DFT results

r2SCAN run on Cd6Se5Te (space group Pmm2), neutral Te on the Se site (site 2 of 3), calculated in a cell of 24 atoms finished: calculated largest Eg near the Fermi energy = 0.872 eV, calculated HOMO-LUMO gap = 0.872 eV
HSE06 run on ordered Ge0.4Si0.6C (space group Imm2), free-standing 2D crystal, 2 layers thick (remark: doubtful) finished: WF = 4.65 eV
LDA run on PbSnSTe (space group P21/m), (010) surface, 6.5 Å film finished: calculated band gap = 0.56 eV
PBEsol+DMFT run on Mn3Se4Te2 (space group P3m1), neutral Mn vacancy (site 2 of 3), 36-atom cell finished: long-time d-shell moment in the paramagnet (maximum over sites) = 3.247 Bohr magnetons, largest instantaneous d-electron local moment = 3.466 Bohr magnetons